DFT results

Q: What does r²SCAN give for hexagonal TiCoB (space group P$\bar{6}$2m)?
A: The absolute value of the nuclear quadrupole coupling constant of cobalt is 2.82 MHz and the highest NQR transition frequency for Co is 0.562 MHz.

Task: estimate the r²SCAN result for cubic AlH$_{3}$ (space group Fd$\bar{3}$m).
Answer: absolute value of the nuclear quadrupole coupling constant of hydrogen 0.088 MHz and highest NQR transition frequency for H 0.070 MHz

Task: estimate the r²SCAN result for monoclinic Na$_{2}$(SH)Br (space group P2$_{1}$/m).
Answer: absolute value of the nuclear quadrupole coupling constant of sulfur 32.0 MHz, highest NQR transition frequency for S 16.0 MHz, Br-site V$_{zz}$ -1.92 ×10²¹ V/m², EFG asymmetry parameter η at the Br site 0.38, absolute value of the nuclear quadrupole coupling constant of bromine 14.3 MHz and highest NQR transition frequency for Br 7.33 MHz

Q: What does r²SCAN give for tetragonal CaLaY$_{2}$Co (space group P4/mmm)?
A: The absolute value of the nuclear quadrupole coupling constant of cobalt is 44.9 MHz and the highest NQR transition frequency for Co is 9.63 MHz.

Task: estimate the r2SCAN+rVV10 result for K2GaAsI6 (space group R3).
Answer: absolute value of the nuclear quadrupole coupling constant of arsenic 1.63 MHz and highest NQR transition frequency for As 0.815 MHz

Task: estimate the r²SCAN result for orthorhombic Ca$_{2}$Pt$_{5}$Be$_{4}$ (space group Fmmm).
Answer: absolute value of the nuclear quadrupole coupling constant of beryllium 0.607 MHz and highest NQR transition frequency for Be 0.330 MHz

Q: What does r²SCAN give for orthorhombic MgZn$_{5}$Al (space group Pnma)?
A: The absolute value of the nuclear quadrupole coupling constant of aluminum is 5.13 MHz and the highest NQR transition frequency for Al is 1.51 MHz.

Task: estimate the r2SCAN+rVV10 result for tetragonal Ba$_{2}$PtSbN (space group P4/mmm).
Answer: absolute value of the nuclear quadrupole coupling constant of antimony 473 MHz, highest NQR transition frequency for Sb 142 MHz, N-site V$_{zz}$ -2.56 ×10²¹ V/m², EFG asymmetry parameter η at the N site 0.00, absolute value of the nuclear quadrupole coupling constant of nitrogen 1.27 MHz and highest NQR transition frequency for N 0.951 MHz